First-principles data

Compound, Symmetry, System, Theory, Remark, ε⊥ (normal to the (0001) plane) [%]
GeSi9, R3m, -3% biaxial strain in the (0001) plane, DFT (LDA), -, 1.454
MgZn3Se2Te2, P3m1, (0001)-plane biaxial strain: +1.6%, DFT (PBEsol), -, -1.014
α-silicon nitride, -, (0001)-plane biaxial strain: -2%, DFT (PBEsol), -, 1.265
PtSnV2Se8, P3m1, -1% biaxial strain in the (0001) plane, rev-vdW-DF2, -, 1.093
Bi2TeI, R-3m, -2.4% biaxial strain in the (0001) plane, PBE+D3(BJ), -, 3.000
InGaNSb, R3m, (0001)-plane biaxial strain: +1.6%, DFT (PBEsol), -, -1.076
PtVSi, P6_3/mmc, (0001)-plane biaxial strain: +0.75%, DFT (PBEsol), -, -0.679
CoV2RuO6, R3, (0001)-plane biaxial strain: -1%, DFT (r2SCAN), doubtful, 1.203
Li2AgHF2, P-3m1, (0001)-plane biaxial strain: -0.75%, DFT (PBEsol), -, 0.374
ordered Sn0.25Si0.75, P3m1, (0001)-plane biaxial strain: +0.8%, DFT (PBE), -, -0.269
ordered In0.75Ga0.25As, R3m, (0001)-plane biaxial strain: -0.8%, DFT (r2SCAN), -, 0.448
Ti8C5, R-3m, (0001)-plane biaxial strain: -1.5%, DFT (r2SCAN), -, 0.784
ordered GaTe0.25Se0.75, P3m1, (0001)-plane biaxial strain: +0.5%, PBE+D3(BJ), -, -0.354
CdI2-type hafnium disulphide, -, (0001)-plane biaxial strain: +1.6%, PBE+D3(BJ), -, -0.636
hcp thulium, P6_3/mmc, (0001)-plane biaxial strain: +1.5%, DFT (LDA), -, -0.317
NbMoS4, P-6m2, (0001)-plane biaxial strain: +3%, PBE+D3(BJ), -, -0.685
ZrMoMn2Ru4, R-3m, (0001)-plane biaxial strain: +0.75%, DFT (PBEsol), -, -0.565
TiMo3S8, P-6m2, -3% biaxial strain in the (0001) plane, r2SCAN+D3(BJ), -, 1.155
SrMgSe2, R-3m, -0.75% biaxial strain in the (0001) plane, DFT (PBEsol), -, 0.563
ScGa2AlO6, R3, (0001)-plane biaxial strain: -1%, DFT (PBEsol), -, 0.788
Mo2SeTe3, P-6m2, -3% biaxial strain in the (0001) plane, rev-vdW-DF2, -, 1.557
Ba2Mn2Sb2O, P63/mmc, -1% biaxial strain in the (0001) plane, DFT (PBEsol), -, 0.850
PbSb2Te4, R-3m, (0001)-plane biaxial strain: +4.5%, r2SCAN+rVV10, -, -5.248
NiBrI, R3m, (0001)-plane biaxial strain: -1.5%, PBE+D3(BJ), -, 0.979